Calculated properties

β′-ZnAg (#221), r²SCAN geometry; r2SCAN with spin–orbit coupling; areal ballistic conductance for transport normal to the (001) plane: 0.916 ×10¹⁵ S/m²; areal ballistic conductance for transport normal to the (110) plane: 0.896 ×10¹⁵ S/m²; areal ballistic conductance for transport normal to the (111) plane: 0.950 ×10¹⁵ S/m²
NiAl3 (#62); DFT-HSE06 (remark: not checked against measurements); areal ballistic conductance for transport normal to the (111) plane: 0.491 ×10¹⁵ S/m²; mean ballistic G/A, averaged over all planes: 0.495 ×10¹⁵ S/m²
NiTaP2 (#62), r2SCAN cell and atomic positions, with c > a > b; DFT-PBEsol; areal ballistic conductance for transport normal to the (111) plane: 0.315 ×10¹⁵ S/m²
B19 MoRh (Pmma); r2SCAN with spin–orbit coupling (remark: not checked against measurements; the lattice has imaginary phonons at 295 K in one or more functionals); areal ballistic conductance for transport normal to the (001) plane: 0.958 ×10¹⁵ S/m²; areal ballistic conductance for transport normal to the (100) plane: 1.03 ×10¹⁵ S/m²; areal ballistic conductance for transport normal to the (010) plane: 1.27 ×10¹⁵ S/m²; areal ballistic conductance for transport normal to the (110) plane: 1.28 ×10¹⁵ S/m²; areal ballistic conductance for transport normal to the (101) plane: 1.07 ×10¹⁵ S/m²; areal ballistic conductance for transport normal to the (011) plane: 1.23 ×10¹⁵ S/m²
Heusler InCu2Lu; DFT-HSE06 (remark: not checked against measurements); areal ballistic conductance for transport normal to the (001) plane: 0.472 ×10¹⁵ S/m²; areal ballistic conductance for transport normal to the (110) plane: 0.481 ×10¹⁵ S/m²; areal ballistic conductance for transport normal to the (111) plane: 0.513 ×10¹⁵ S/m²; mean ballistic G/A, averaged over all planes: 0.490 ×10¹⁵ S/m²
InCu2Lu2 (#127), r²SCAN geometry; DFT-r2SCAN; areal ballistic conductance for transport normal to the (001) plane: 0.742 ×10¹⁵ S/m²; areal ballistic conductance for transport normal to the (100) plane: 0.461 ×10¹⁵ S/m²; areal ballistic conductance for transport normal to the (110) plane: 0.441 ×10¹⁵ S/m²; areal ballistic conductance for transport normal to the (101) plane: 0.744 ×10¹⁵ S/m²; areal ballistic conductance for transport normal to the (111) plane: 0.726 ×10¹⁵ S/m²
Pt2Mo-type Ni2V (#71); DFT-r2SCAN (remark: not checked against measurements); areal ballistic conductance for transport normal to the (001) plane: 0.597 ×10¹⁵ S/m²; areal ballistic conductance for transport normal to the (100) plane: 1.49 ×10¹⁵ S/m²; areal ballistic conductance for transport normal to the (010) plane: 1.15 ×10¹⁵ S/m²; areal ballistic conductance for transport normal to the (110) plane: 1.37 ×10¹⁵ S/m²; areal ballistic conductance for transport normal to the (101) plane: 1.42 ×10¹⁵ S/m²; areal ballistic conductance for transport normal to the (011) plane: 1.06 ×10¹⁵ S/m²
Hf5Si3 (P63/mcm), r2SCAN structure; DFT-HSE06; areal ballistic conductance for transport normal to the (0001) plane: 0.360 ×10¹⁵ S/m²; areal ballistic conductance for transport normal to the (10-10) plane: 0.244 ×10¹⁵ S/m²; areal ballistic conductance for transport normal to the (11-20) plane: 0.243 ×10¹⁵ S/m²; areal ballistic conductance for transport normal to the (10-11) plane: 0.339 ×10¹⁵ S/m²